First-principles data

L12 PtCu$_3$, substitutional Al on the Cu site, 1 in every 24 substituted by PET-OMAD-S (machine-learned potential) -> substitution energy -1.85 eV